{"formula": "rhombohedral AlGaNP", "sg": "R3m, rhombohedral", "xc": "SCAN+rVV10", "formation energy [eV per atom]": -0.50}
{"formula": "rhombohedral AsBa₃H₃Mg₃N₂", "sg": "R3, rhombohedral", "xc": "r2SCAN", "formation energy [eV per atom]": -0.67}
{"formula": "orthorhombic CaMg₂S₂Se", "sg": "Immm, orthorhombic", "xc": "PBEsol", "formation energy [eV per atom]": -1.63}
{"formula": "tetragonal AgBrFr₂I₅Lu", "sg": "I4mm, tetragonal", "xc": "PET-MAD-S 1.6 (machine-learned potential)", "formation energy [eV per atom]": -1.59}
{"formula": "orthorhombic PdSeTe", "sg": "Pmn2₁, orthorhombic", "xc": "HSE06", "remark": "doubtful: it includes the strain energy of another functional's geometry", "formation energy [eV per atom]": -0.31}
{"formula": "rhombohedral Al₂AsGa₃Sb₄", "sg": "R3m, rhombohedral", "xc": "PET-OMAD-S (machine-learned potential)", "formation energy [eV per atom]": -0.14}
{"formula": "tetragonal KO₈", "sg": "I4mm, tetragonal", "xc": "PBEsol", "formation energy [eV per atom]": -0.39}
{"formula": "YZrSnC", "sg": "P-6m2", "xc": "PET-OMAD-S (machine-learned potential)", "formation energy [eV per atom]": -0.74}